Calculated properties

Within RPBE//rev-vdW-DF2, the reaction N2H4* → 2 NH2* on Ru(10-15) precovered with 0.6 cymene per nm² (1.69 nm² cell, cymene: p-cymene) (remark: the search may have missed a lower arrangement of the layer; any barrier to entering the layer is left out) is found to have a transition-state energy referenced to the vapor-phase reactant of -0.53 eV.
Within r²SCAN, an O atom (bonded to 4 Zn at 1.97 to 2.10 Å) in amorphous indium gallium zinc oxide with an atomic ratio of In:Ga:Zn = 2:1:3 (pristine structure from quench run 3) (remark: such values missed their lab check; a learned potential made the glass) is found to have a ¹⁷O NMR quadrupolar coupling parameter C_Q of 2.50 MHz and an electric field gradient asymmetry parameter of 0.72.
The etch step *GaF + *N + HF(g) + H2O(g) → *GaF-F + *N-H + H2O(g), where F is shared with Ga (HF splitting its H-F bond over GaF and N, with H2O as the proton's relay) on GaN(0001) with 0.75 ML F (relative to top-layer Ga) (N site with initial N–Ga bond lengths of 1.95, 1.97, 1.98 and 1.99 Å, cell area 1.05 nm²) was studied in HSE06-D3(BJ)//r²SCAN+rVV10 (remark: not checked against measurements; other bonds change too; the polar slab has an unscreened field), where its total adsorption energy of both molecules before reaction, negative if bound equals -3.15 eV.
Within binary-encounter-Bethe (BEB) theory on G0W0 levels//ωB97X-D3(BJ), gaseous NFBr2 (name: dibromofluoroamine) (remark: not checked against measurements) is found to have a total electron impact ionisation cross-section at 100 eV of 10.5 Å², a total electron impact ionisation cross-section at 200 eV of 8.41 Å², a total electron impact ionisation cross-section at 500 eV of 4.98 Å² and a total electron impact ionisation cross-section at 1000 eV of 3.03 Å².
The band of the antisymmetric deformation of CH3 bonded to N (mixed with the antisymmetric deformation of CH3 bonded to Si; the lower in wavenumber of 2 such; 2 modes per cell) at the reacting site after the step SiMe3(NMe2) → SiMe3* + NMe2* on bare Ag(111) surface (lateral cell size 1.2 nm²) was studied in r²SCAN+rVV10 (remark: such values missed their lab check in r2SCAN+rVV10; the product may have lower forms), where its intensity-weighted average harmonic wavenumber equals 1425 cm⁻¹ and its harmonic wavenumber after deuteration (H → D) equals 1027 cm⁻¹.
Interstitial P in Ge4SeS3 (P-1) (an ordered alloy) was studied in r²SCAN+rVV10 with HSE06 band edges (remark: a lower state may be missing), where its zero-phonon line for electron capture in charge state +1 equals 1.34 eV and its lattice relaxation energy for electron capture by the +1 charge state equals 1.09 eV.
diffusion of the pair of substitutional Mg and a vacancy on Ti sites in bulk C54 TiSi2 was studied in RPBE (remark: not checked against measurements), where its E_mig equals 3.72 eV.
An unsupported (111) film with a thickness of 0.42 nm, made of OsSi (Pm-3m, cubic) (5 atomic planes thick, silicon outermost on each side) was studied in r²SCAN (remark: not checked against measurements), where its E − E_bulk per atom (0 K, μ of excess atoms set to that of diamond-cubic Si) equals 0.581 eV per atom and its excess energy normalized by nominal surface area (T = 0 K, extra atoms referred to diamond-phase Si) equals 1.55 J m-2.
the H3PO4-induced splitting of the Si–N bond in a water-solvated silicon nitride cluster (Si(NH2)2(OH)-NHSiH3) (plus 4 explicit H2O, etchant conc. 1 M, proceeding associatively) was studied in ωB97M-V/SMD//B3LYP-D4 (remark: this method missed its lab check; the change with temperature is unreliable; probably overstates the barrier, as another protonated group would leave first; ωB97M-V's Si-N barriers are far below those from measured etch rates), where its Gibbs free energy barrier at 80 °C (largest rise from the reactants or any preceding minimum) equals 38.3 kJ mol⁻¹, its log10 of the pseudo-first-order Eyring rate constant per bond in s⁻¹ at 80 °C and 1 mol/L etchant equals 7.2, its Gibbs free energy barrier at 160 °C (largest rise from the reactants or any preceding minimum) equals 41.4 kJ mol⁻¹ and its log10 of the pseudo-first-order Eyring rate constant per bond in s⁻¹ at 160 °C and 1 mol/L etchant equals 8.0.
Within r²SCAN+rVV10//rev-vdW-DF2, NH3* → NH2* + H* on the Al-terminated NiAl(100) surface (remark: not checked against measurements) is found to have a reaction energy relative to isolated adsorbed species, without coadsorbate interactions of -1.05 eV.
CH3F precursor or reactant on an unpassivated monoclinic ZrO2(-111) surface (associative (non-dissociative) adsorption at 0.75 nm⁻²) was studied in RPBE-D3//r²SCAN+rVV10 (remark: not checked against measurements), where its adsorption energy, defined as E(adsorbate/surface) − E(surface) − E(free adsorbate) equals -0.48 eV.
Within r²SCAN, Ca on Al's site next to a vacancy of Al in wurtzite AlN (P63mc) (net spin 1 μB at charge -1 and 2 μB at charge -2, in a metastable form at charge -2) (remark: the spin is unsure; a lower electronic state was found; the pair isn't bound at some charges; such energies were too low in their lab check) is found to have a photon energy of vertical emission on electron capture at charge -1, if radiative of 0.14 eV, a vertical optical ionization energy, electron to the conduction band, initial charge state -2 of 2.55 eV, a vertical luminescence energy for valence-band hole capture, initial defect charge -2 of 2.36 eV and a vertical valence-band-to-defect transition energy, initial charge -1 of 4.76 eV.
Within optB88-vdW//rev-vdW-DF2, the reaction CO* → C* + O* on Rh(211) precovered with 5.6 C per nm² (1.07 nm² cell) (remark: not checked against measurements; the surface itself rearranges; the layer has a lower arrangement that the search missed) is found to have a reaction energy relative to isolated adsorbed species, without coadsorbate interactions of 1.37 eV.
Within r²SCAN, TaAl3 (I4/mmm, tetragonal) (D022, (001)[010] shear superimposed on a fixed hydrostatic tension of 2 GPa, all other stress components relaxed, stress and strain taken as increments from the hydrostatic state) is found to have an ε⊥ (normal to the slip plane) at shear strain γ = 1.4% of 0.0 %, an ε⊥ (normal to the slip plane) at shear strain γ = 3.5% of 0.1 %, an ε⊥ (normal to the slip plane) at shear strain γ = 7% of 0.4 %, an ε⊥ (normal to the slip plane) at shear strain γ = 10.5% of 1.0 %, an ε⊥ (normal to the slip plane) at shear strain γ = 14% of 1.7 % and an ε⊥ (normal to the slip plane) at shear strain γ = 17.5% of 2.5 %.
Pt substituting for Si at the vacancy-type Frank partial dislocation in Si (Fd-3m, cubic) (Burgers vector 1/3⟨111⟩, line along ⟨110⟩, fault plane (111), core structure: 5/7 ring, with every atom fourfold, one defect per 15.4 Å of line) was studied in r²SCAN (remark: this method missed its lab check), where its Eb to the dislocation (Eb > 0 attractive), EF − E_VBM = 0.15 eV equals 1.50 eV and its Eb to the dislocation (Eb > 0 attractive), EF − E_VBM = 0.54 eV equals 1.65 eV.
The reaction Y-O + NH3 → Y-NH2 + H-O of one molecule with one Y-O bond in non-crystalline Y2Si2O7 (lowest value found among bonds of this type) was studied in rev-vdW-DF2 on r²SCAN+rVV10 geometries (remark: the same calculation in r2SCAN+rVV10 missed its lab check on reaction energies; a learned potential made the glass; the search is unsure in glasses with a metal; the attacked bond doesn't fully break), where its ΔrE relative to the infinitely separated molecule and glass, negative if exoergic equals -0.36 eV.
Within r²SCAN+rVV10//rev-vdW-DF2, the reaction CH2CC* → CH2* + C2* on Al-terminated Ni2Al3(10-11) (remark: not checked against measurements) is found to have a reaction energy relative to isolated adsorbed species, without coadsorbate interactions of 0.35 eV.
Within r²SCAN on r²SCAN+rVV10 geometries, the reaction C=C + NH3 → C(NH2)-CH of one molecule with one C=C bond in a-C:H with a hydrogen content of 36 at.% (simulation cell C96H54) (at a typical 1.32 Å C=C bond, attacked C bonded to 3 C, the other C bonded to 3 C at 116° and 126° to the bond) (remark: barely checked against measurements; the glass is a bond-switching model; probably about 0.2 eV too low, to judge by coupled cluster on molecules) is found to have a ΔE‡ (relative to the separated gas molecule and glass) of 3.36 eV and an Ea (from the molecule's lowest state next to the bond) of 3.56 eV.
An O atom (neighbours Zn at 1.96 Å (which has 4 O), In at 2.18 Å (5 O), In at 2.19 Å (6 O), In at 2.20 Å (5 O); 2.42 Å from the defect) at an O vacancy (charge +2; the missing O was bonded to 2 In and 2 Zn; nearest metals Zn at 2.1 Å, In at 2.4 Å, Zn at 2.5 Å, In at 2.7 Å and In at 3.2 Å) in amorphous indium zinc oxide with an atomic In:Zn ratio of 2:1 was studied in r²SCAN with half a core hole (remark: such values missed their lab check; a learned potential made the glass), where its O K-edge absorption onset shift relative to the same atom without the defect equals -0.54 eV and its centre-of-gravity shift of the O K-edge absorption spectrum with respect to the same atom in the defect-free cell equals -0.12 eV.
the aqueous cleavage of the Si-N bond of SiCl(OH)2-NHSiH3 (a cluster model of nitride with leftover Cl) by water (helped by NH3) (3 further explicit waters, etchant at 1 mol/L, associative path) was studied in LC-ωPBE-D3(BJ)/SMD//B3LYP-D4 (remark: this method missed its lab check), where its Gibbs energy ΔG of the post-reactive complex relative to the reactants at infinite separation (25 °C) equals -24.2 kJ mol⁻¹.
Within r²SCAN, calcium and tantalum co-doped tetragonal-phase Hf0.5Zr0.5O2 (P42/nmc), at 6.25% and 12.5% of cation sites, respectively (fully relaxed Hf13Zr13Ta4Ca2O64 supercell, one special quasi-random structure) (remark: the same calculation in r2SCAN+rVV10 missed its lab check; the tetragonal cell is distorted, and is tetragonal only on average) is found to have a total energy difference with respect to the polar Pca2_1 polymorph of 23.8 meV per formula unit.
Within DD-PBE0 on HSE06 geometries, the (Al_Hf + Ta_Hf) complex in o-HfO2 (Pca2_1, orthorhombic) (-1 charge state, S = 1/2, symmetry close to C1) (remark: the electron may be partly the host's own) is found to have a N↑ − N↓ summed over all Al atoms of 0.00 electrons, a N↑ − N↓ summed over all Hf atoms of 0.06 electrons, a N↑ − N↓ summed over all O atoms of 0.23 electrons and a N↑ − N↓ summed over all Ta atoms of 0.70 electrons.
An O atom (in CHO; bonded to C, and to Si of the surface) of reacted HCOOH (split into OH (on Si) and CHO (on N and Si)) on clean β-Si3N4(0001) slab (adsorption density 0.67 nm⁻²) was studied in r²SCAN ΔSCF on r²SCAN+rVV10 geometries (remark: not checked against measurements; the surface is metastable, as it has a lower form; other products may be lower; less sure, as electrons probably drifted into a level that the hole pulls down), where its O 1s binding energy shift relative to O bonded to C in gas-phase HCOOH equals 0.19 eV and its O 1s BE shift due to final-state effects, referenced to O bound to C in HCOOH vapor equals -2.16 eV.
Within PBEsol, a supported Ru_3 cluster on a single layer of MoTe2 (best structure from the search, no reaction with the substrate) (remark: the same calculation in r2SCAN+rVV10 missed its lab check; an atom lies within the surface; includes the cost of raising sunken adatoms to the surface; rests on an intact structure that is metastable against reacting with the surface) is found to have an Eb = [n E_adatom/slab − E_cluster/slab − (n − 1) E_slab]/n of -0.65 eV and an energy required to detach a single atom from the cluster onto the bare surface as an isolated adatom of 0.45 eV.
An ordered monolayer of the thiol C8H18S (R-SH → RS* + H*, R = octyl, H* on a surface anion) on clean RuO2(110) surface (coverage 5.1 molecules nm⁻², 2 per surface cell) was studied in rev-vdW-DF2 (remark: not checked against measurements; r2SCAN+rVV10's magnetism here may be an artefact), where its work function of the bare surface equals 5.70 eV.
A C atom (in a molecule with no bond to the surface; bonded to O and 2 C; one of 4 alike) of intact adsorbed Pd(acac)2 on (101) face of alpha-cristobalite SiO2 carrying 4.9 hydroxyls per square nanometre as single silanols (adsorption density 0.61 nm⁻²) was studied in HSE06 ΔSCF on r²SCAN+rVV10 geometries (remark: not checked against measurements), where its core-level C 1s binding-energy shift (relative to C bonded to O and 2 C in gaseous Pd(acac)2) equals 0.61 eV.
A Ga atom (bonded to 5 O; to 4 O without the defect; 3.81 Å from the defect) at interstitial H (charge +1; as a hydroxyl; nearest metals Ga at 2.5 Å, Ga at 2.6 Å, Ga at 2.8 Å, Ga at 2.9 Å and In at 3.1 Å) in amorphous indium gallium oxide with an atomic In:Ga ratio of 1:2 was studied in LAK on r²SCAN geometries (remark: such values missed their lab check; a learned potential made the glass; includes a lasting rearrangement of the glass), where its ⁷¹Ga C_Q equals -17.0 MHz.
monoclinic (P21/c) ZrO2 with N on 1.56% of the anion sites and Cl on 1.56% of the anion sites (stress-free, Zr32O62NCl cell) was studied in PBEsol, where its εr^S (static, mean) equals 21.1, its smallest principal value of εr^S (static) equals 17.4, its median principal value of the static relative permittivity tensor, constant strain equals 22.2 and its highest principal static relative permittivity at constant strain equals 23.9.
Within r²SCAN+rVV10, the etch step H(g) → H (on its neighbour Ge), with the surface's Ge-Ge parted (the first reaction of H• near the Ge-Ge back bond of (*Ge)2(*GeH)GeH) on Ge(100)-(2×1), with one H on each dimer atom (1.28 nm² cell) (remark: not checked against measurements) is found to have a reaction energy from the separated reactants to the product of -1.04 eV.
Within LAK + Landauer transport, Si at the Σ5(001) twist GB in fcc Al (substitutional solute on the Al site, 1.25 atoms nm⁻²) (remark: the same calculation in r2SCAN missed its lab check on pure metals' clean boundaries; the solute changed the boundary's structure; may not be converged) is found to have an impurity-induced excess boundary resistance (resistance × area) of 0.011 fΩ m², a resistance–area product (RA) of 0.314 fΩ m², a 1 − T̄ (T̄ = mean electron transmission probability) of 31.1 % and a conductance per area from the Landauer formula of 0.9913 ×10¹⁵ S/m².
Within r²SCAN, He bound to the Al vacancy in Ru2Al3 (I4/mmm, tetragonal) (most stable of the nonequivalent Al vacancy sites, He with 9 Al and 5 Ru neighbors) is found to have a QTAIM atomic charge q(He) of -0.12 e and a He Bader volume of 5.3 Å³.
Within HISS, V_O near the interface of SiO2 on Si0.5Ge0.5(001), Si0.5Ge0.5 lattice-matched in plane to Si (1.8 Å deep in amorphous SiO2 from interface 1, site coordinated to 2 Si, EF = 0 measured from the Si0.5Ge0.5 VBM, molecular O2 reference) (remark: one site in one model; not checked against measurements) is found to have a formation energy, charge state 0 of 5.61 eV.